{"compound": "ordered SiSe1.5S0.5", "space_group": "Cm", "system": "P at the Si position (P_Si)", "method": "r2SCAN+rVV10 with HSE06 band edges", "zero-phonon line (ZPL) for electron capture at q = +1 [eV]": 1.51, "reorganization energy for electron capture by the q = +1 defect [eV]": 0.42, "mean phonon energy ħω for electron capture at q = +1 [meV]": 32, "lower bound on the Huang–Rhys factor S for electron capture in charge state +1": 13.1, "classical barrier for electron capture by multiphonon emission at a center of charge +1 [eV]": 0.71, "emission maximum assuming radiative electron capture by a center of charge +1 [eV]": 1.09}
{"compound": "CaFe2O4-type Sc2SrO4", "system": "Cl at the O position (Cl_O), site 4c at 0.29 0.25 0.84", "method": "r2SCAN with HSE06 band edges", "remark": "further charges may be stable", "zero-phonon energy for hole capture at a centre of charge 0 [eV]": 4.62, "E_rel (h⁺ capture at q = 0) [eV]": 0.77, "average phonon energy for hole capture in charge state 0 [meV]": 64, "lower bound on the HR factor for hole capture at charge 0": 11.9, "classical activation barrier to radiationless hole capture at a centre of charge 0 [eV]": 4.81, "emission maximum assuming radiative hole capture by a center of charge 0 [eV]": 3.85}